Computed values

| Formula | Case | Method | Remark | Reaction energy (negative = exothermic) [eV] |
|---|---|---|---|---|
| normal As-As bond close to the interface between Al$_{2}$O$_{3}$ and the As-terminated GaAs(001) surface | 1.0 Å into the GaAs from interface 1, the upper As-terminated (001) face of GaAs against Al2O3, total charge 0, reaction: among the atoms of As-As + HF, a step that breaks As-H and forms As-H | HISS | one path at one site in one model; not checked against measurements | 0.59 |
| Ge_2Si≡Ge• centre near the interface of SiO$_{2}$ on relaxed Si$_{0.25}$Ge$_{0.75}$(001) | 0.5 Å into the Si0.25Ge0.75 from interface 2, total charge 0, reaction: Ge• + H2O → Ge-OH + H | hybrid DFT (HSE06) | one path at one site in one model; the released atom ends up bonded, not free; an end point may not be fully relaxed; the path dips below its end; not checked against measurements | 1.66 |
| a Si dangling bond (backed by two O and one Si) near the interface of SiO2 on Si(110) | 1.4 Å into the amorphous SiO2 from interface 1, total charge 0, reaction: among the atoms of Si• + H2S, a step that breaks S-H and forms Si-H | RPBE | one path at one site in one model; the reactants have a lower arrangement; the products have a lower arrangement; not checked against measurements | -0.14 |